Simulation summary

Formula & Symmetry & System & Method & Result \\
\hline
Bi1 Mg4 Sn3 Sr2 & P-4m2 & neutral point defect Mg$_{Sn}$ (5-fold site), 30-atom simulation cell, with respect to the elemental phases & SevenNet-0 (machine-learned potential) & defect formation enthalpy ΔH$_{f}$ 1.68 eV \\
Mn2Ge & - & (10-10) film, about 14 Å thick, with Ni for the outermost Mn & DFT-LDA & magnetic moment 1.06 Bohr magnetons per atom \\
Br2 Cl1 In1 & C2 & atomically thin sheet, 3-layer stack & HSE06+D3 & energy of cleavage 0.13 J m-2 \\
Be2 N3 Sb1 & Cmc2$_{1}$ & - & hybrid DFT (HSE06) & volume per atom 9.6 Å³ per atom \\